Crystal, Symmetry, Case, Functional, Result, experimental value
OSb2Sr4, "I4mm, no. 107", -, HSE, theoretical smallest direct gap 1.679 eV; hole effective mass (harmonic mean over directions) 0.302 m_e, -
ordered Sn0.5Si0.5O2, "Pmmm, no. 47", -, WC, theoretical smallest direct gap 1.955 eV, -
Al2GeO5, "Cmcm, no. 63", -, DSH, theoretical smallest direct gap 7.917 eV, -
HfSnS4, C2/m, -, BEEF-vdW, theoretical smallest direct gap 0.886 eV, -
AgO2Sc, "P63/mmc, no. 194", at a pressure of 8 GPa, evGW0@r2SCAN, theoretical smallest direct gap 4.284 eV, -
SSe3TeZn5, "Imm2, no. 44", -, MN15, theoretical smallest direct gap 3.283 eV, -
beta-Ga2O3, C2/m, -4.5% biaxial strain in the (001) plane, HSE, theoretical smallest direct gap 4.511 eV, "unstrained Ga2O3 (β, C2/m): smallest direct gap 4.9 eV (ARPES)"
Ca2I6Sr, "P-62m, no. 189", -, HSE, theoretical smallest direct gap 4.086 eV, -
CuC2NH2Br, P-1, +1.2% biaxial strain in the (010) plane, DSH+SOC, theoretical smallest direct gap 3.891 eV, -
Al2InN3, "I-4m2, no. 119", -, DD-r2SCANH, theoretical smallest direct gap 3.445 eV, -
MgBiO3, R-3, -, GGA-PBEsol, theoretical smallest direct gap 1.040 eV, -
Br2CdClRb, "P21/m, no. 11", -, r²SCAN, theoretical smallest direct gap 3.700 eV, -